We ran GGA-PBE on MgHgSeTe in R3m and found that its volume is 32.0 Å³/atom.
We ran EAM (force field) on TiWCo6 in P-6m2 and found that its lowest optical phonon at the zone centre (negative if imaginary) is 55.25 cm⁻¹.
We ran GGA-PBEsol on B2 rhodium aluminide in Pm-3m (pressurized to 4.5 GPa) and found that its volume is 12.9 Å³/atom.
We ran PET-MAD-S 1.6 (machine-learned potential) on TaNb2N3 in P-6m2 and found that its volume is 10.9 Å³/atom.